Calculated properties

Formula; Symmetry; Case; Functional; Calculated band gap [eV]
Tl2CdSnTe4; I-42m; -; PBE0@PBE; 1.5
scandium indium gallium oxide (Sc2InGaO6); No. 146; [1-100] axis strained by +3%, remaining dimensions unchanged; HSE03; 4.4
BaPbZrHfO6; Pmmm; -; DFT (PBEsol); 3.4
intermetallic Na3In; No. 225; keeping the Na3Hg lattice; WC; 0.0